Simulation summary

compound	space group	case	method	remark	result
BN	-	Zn interstitial migration, hexagonal, charge state +2	RPA+ on HSE06's orbitals	this method missed its lab check	migration barrier (within the (0 0 1) plane) 0.32 eV
ZrO2	No. 137	H interstitial migration, tetragonal, charge state +1	HSE06	-	migration barrier (in all three dimensions) 0.36 eV
Ti7TaN8	Fm-3m	N migration by the vacancy mechanism, path: the easiest	r2SCAN on a learned potential's paths	-	migration barrier 3.13 eV
TaLiO3	No. 161	S interstitial migration, rhombohedral, charge state -2	HSE06	In r2SCAN a form with the displaced host atom further from the guest, or the host further rearranged, lies up to 0.3 eV below the lowest compact form; The lowest form's or the saddle's largest moves, in the smaller cell and then in HSE06, add up to over 0.8 Å, so HSE06's value is less sure	migration barrier (along [1 -1 -1]) 0.60 eV